First-principles data

crystal & symmetry & measured & theory & remark & formation energy from the elements [eV per atom] \\
\hline
Rh$_{2}$ZnGe & P4/mmm, No. 123 & - & r2SCAN & - & -0.49 \\
NbWIr$_{6}$ & P$\bar{6}$m2, No. 187 & - & PET-OMat-S (machine-learned potential) & - & -0.50 \\
Zr$_{2}$CO & R$\bar{3}$m, No. 166 & - & PBEsol & - & -1.92 \\
Ti$_{2}$ZnGe & P4/mmm, No. 123 & - & RPA@r2SCAN & - & -0.41 \\
La$_{3}$AlS & Pm$\bar{3}$m, No. 221 & - & SCAN & - & -0.91 \\
LaTi2Ga4 & I4/mmm & - & HSE06 & doubtful: it includes the strain energy of another functional's geometry & -0.54 \\
TiWSSe$_{3}$ & P3m1, No. 156 & - & BEEF-vdW & - & -0.80 \\
Nb$_{4}$CN$_{3}$ & Amm2, No. 38 & - & PBEsol & - & -1.08 \\
YGe$_{2}$TaO$_{8}$ & I$\bar{4}$m2, No. 119 & - & HSE06 & doubtful: it includes the strain energy of another functional's geometry & -2.51 \\
PtNi$_{2}$Ga & I$\bar{4}$m2, No. 119 & - & PBEsol & - & -0.38 \\
YScO3 & Imma & - & MACE-MPA-0 (machine-learned potential) & - & -3.62 \\
ordered PbSe$_{0.5}$Te$_{0.25}$S$_{0.25}$ & Cm, No. 8 & - & r2SCAN & - & -0.63 \\
VNICl$_{3}$ & P$\bar{1}$, No. 2 & - & r2SCAN+D3(BJ) & - & -0.89 \\
ordered Mg$_{0.75}$Zn$_{0.25}$Se$_{0.75}$Te$_{0.25}$ & Cm, No. 8 & - & MACE-MPA-0 (machine-learned potential) & - & -1.02 \\
Hf$_{2}$TiS$_{4}$Se$_{2}$ & P3m1, No. 156 & - & vdW-DF-C09 & doubtful: it includes the strain energy of another functional's geometry & -1.61 \\
NaMoTl$_{2}$F$_{6}$ & Fm$\bar{3}$m, No. 225 & - & HSE06 & - & -2.37 \\
BiAlO3 & Cm & - & r2SCAN & - & -2.32 \\
In2Ga3P2Sb3 & R3m & - & WC & doubtful: it includes the strain energy of another functional's geometry & -0.11 \\
GdAsO$_{4}$ & I4$_{1}$/amd, No. 141 & - & r2SCAN & - & -2.57 \\
NbTi$_{2}$Ru$_{3}$ & P4/mmm, No. 123 & - & LDA & doubtful: it includes the strain energy of another functional's geometry & -0.54 \\
Co$_{2}$Ir$_{2}$Ni & Cm, No. 8 & - & PET-OMat-S (machine-learned potential) & - & 0.02 \\
AlTaO$_{4}$ & I4$_{1}$/a, No. 88 & - & PBEsol & - & -2.95 \\
AlPO$_{4}$ & Cmmm, No. 65 & AlPO4 (phase not stated): formation enthalpy = -1733.8 kJ/mol (single crystal, 298 K) & PBEsol & - & -2.49 \\
KTlCu$_{4}$Nb$_{2}$S$_{8}$ & Pm, No. 6 & - & PET-MAD-S 1.6 (machine-learned potential) & - & -0.90 \\
ordered InTeBr$_{0.5}$I$_{0.5}$ & Cm, No. 8 & - & r2SCAN & doubtful: it includes the strain energy of another functional's geometry & -0.69 \\
ordered Cs$_{3}$Au$_{2}$Br$_{0.5}$Cl$_{0.5}$ & I4/mmm, No. 139 & - & PBEsol+D3(BJ) & - & -0.79 \\
W$_{3}$TiRh$_{2}$ & Fmm2, No. 42 & - & HSE06 & - & -0.03 \\
LiCdSeCl & R3m, No. 160 & - & r2SCAN & - & -1.31 \\
Mn$_{2}$Ni$_{3}$Cu & P4/mmm, No. 123 & - & PBEsol & - & -0.06 \\
MoO$_{3}$ & P4/ncc, No. 130 & MoO3 (orthorhombic MoO3 type, Pnma): formation enthalpy = -180.3 kcal/mol (298 K) & rev-vdW-DF2 & - & -2.09 \\
NaRuF₆ & R-3 & - & r2SCAN & - & -2.33 \\
MgTiAu2 & P63/mmc & - & PET-MAD-S 1.6 (machine-learned potential) & - & -0.40 \\